Calculated properties

SnGeSi (space group C2/m), -0.8% (100) biaxial strain | PBEsol | volume 25.0 Å³/atom
AgPdMg$_{4}$ (space group P4/mmm) | LDA | lowest optical phonon at the zone centre (negative if imaginary) 62.49 cm⁻¹
FrK<sub>2</sub>I<sub>2</sub>Br (space group #8) | PET-MAD-S 1.6 (machine-learned potential) | shear modulus (Hill average) 5.49 GPa | Young's modulus (Hill average) 14.00 GPa | Poisson's ratio (Hill average) 0.276 | longitudinal speed of sound in a polycrystal 2.180 km/s | transverse speed of sound in a polycrystal 1.212 km/s | elastic Debye temperature 111.3 K
Al$_{2}$B$_{3}$As$_{3}$Sb$_{2}$ (space group Imm2), pressure: 4 GPa | r2SCAN | lowest optical phonon at the zone centre (negative if imaginary) 57.97 cm⁻¹
ordered BeSn$_{0.5}$Si$_{0.5}$As$_{2}$ (space group I$\bar{4}$), +1.6% (110) biaxial strain, out-of-plane dimension fixed | HSE06 | lowest optical phonon at the zone centre (negative if imaginary) 103.0 cm⁻¹
TlPbCsCl$_{6}$ (space group P312), +2% (11$\bar{2}$0) biaxial strain | PBEsol | energy relative to the unstrained cell 0.938 meV/atom | mean in-plane stress, positive in tension 0.205 GPa
Pd5Cu (space group P-62m) | HSE06 (remark: doubtful: it includes the strain energy of another functional's geometry) | energy of formation -0.03 eV/atom
Pt$_{3}$SnGe$_{2}$ (space group P6/mmm) | PET-OMat-S (machine-learned potential) (remark: doubtful: it relaxed to a cell whose proportions differ from the given one's by over 8%) | elastic constant C44 31.24 GPa | Poisson's ratio (Hill average) 0.444
InCuPdHf (space group F$\bar{4}$3m) | r2SCAN | energy of formation -0.48 eV/atom
Sn$_{3}$TiS$_{6}$Se$_{2}$ (space group R$\bar{3}$m) | HSE06 | calculated smallest direct gap 1.229 eV
SnCuF$_{6}$ (space group P$\bar{1}$) | PBEsol+D3(BJ) (remark: doubtful: the gap is so narrow that the bands may be crossed or inverted) | calculated band gap 0.07 eV
LaLi$_{2}$AgP$_{2}$ (space group P$\bar{3}$m1), -3% uniaxial strain parallel to [0001] | PBEsol | volume 17.1 Å³/atom
ordered PbSe$_{0.8}$Te$_{0.2}$ (space group R3m) | r2SCAN+rVV10 | volume 38.1 Å³/atom
inverse Heusler CoFe$_{2}$Ge | BEEF-vdW | energy of formation -0.15 eV/atom
D1a Ni$_{4}$Mo | PBEsol | lattice constant a 5.654 Å | lattice constant c 3.509 Å | density 9.792 g/cm³ | mean distance to the nearest neighbour 2.500 Å | mean distance from Mo to its 12 nearest neighbours 2.515 Å; vs lab value: a = 5.724, c = 3.564 Å (tetragonal, X-ray diffraction)
Pt3Cd (space group P4/mmm) | r2SCAN | volume 16.1 Å³/atom
Ti$_{2}$ZrSSe$_{5}$ (space group P3m1), cell parameters taken from ZrSn$_{2}$SSe$_{5}$ | rVV10 | lowest optical phonon at the zone centre (negative if imaginary) -72.87 cm⁻¹
Mo$_{3}$CrZrTi (space group R3m) | HSE06 (remark: without LO-TO splitting) | top optical phonon 349 cm-1
Cd3Ga2 (space group P-3m1) | r2SCAN | density of states within about 0.2 eV of the Fermi level 0.316 states/eV per atom | elastic constant C11 61.98 GPa | elastic constant C12 50.64 GPa | elastic constant C13 36.74 GPa | elastic constant C33 72.45 GPa | elastic constant C44 -1.29 GPa
PtRuMoNb (space group Ama2) | SG4 | volume 15.3 Å³/atom
Al$_{4}$Ga$_{2}$N$_{5}$As (space group Cm) | LDA (remark: doubtful: it includes the strain energy of another functional's geometry) | energy of formation -1.00 eV/atom
TlGaOs (space group I4mm) | HSE03 | calculated band gap 0.00 eV
HgPb$_{5}$Se$_{3}$Te$_{3}$ (space group P3m1) | PBEsol (remark: doubtful) | mean electronic relative permittivity 31.24 | long-wavelength refractive index (mean over directions) 5.590
Au$_{3}$MgB (space group Amm2), cell parameters taken from MgRh$_{3}$B | PBEsol | density of states within about 0.2 eV of the Fermi level 0.443 states/eV per atom | Drude plasma energy (mean over directions) 6.668 eV | resistivity times mean free path, ρλ (mean over directions) 8.910 10⁻¹⁶ Ω m²
Nb3V2Ge (space group Cmmm) | HSE06 | energy of formation -0.22 eV/atom
Pt$_{2}$MoSe$_{4}$Te$_{2}$ (space group C2/m) | r2SCAN+rVV10 | volume 23.3 Å³/atom
Ru$_{2}$HfB$_{2}$ (space group I4/mmm), pressure: 12 GPa | r2SCAN | density of states within about 0.2 eV of the Fermi level 0.547 states/eV per atom
La$_{10}$PN (space group P2/m) | vdW-DF3-opt1 | density of states within about 0.4 eV of the Fermi level 1.311 states/eV per atom
ordered Rb$_{0.5}$K$_{1.5}$NaAs (space group P3m1), -1% uniaxial strain parallel to [11$\bar{2}$0] | HSE06 | lattice constant a 5.360 Å | lattice constant c 10.83 Å | density 2.471 g/cm³ | mean distance to the nearest neighbour 3.291 Å | shortest distance from As to its first shell of neighbours 3.070 Å | longest distance from As to its first shell of neighbours 3.113 Å
magnesium orthogermanate (Mg$_{2}$GeO$_{4}$) (space group Fd$\bar{3}$m), pressure: 9 GPa | HSE06@PBE | calculated band gap 5.53 eV; vs lab value: Mg2GeO4 (spinel, Fd-3m): optical gap 5.1 eV (film, spectroscopic ellipsometry)
calcium metavanadate (CaV$_{2}$O$_{6}$) (space group C2/m) | r2SCAN | volume 14.2 Å³/atom
AlGa$_{5}$N$_{6}$ (space group Cmmm), +1% (001) biaxial strain | PBEsol | lowest optical phonon at the zone centre (negative if imaginary) 142.2 cm⁻¹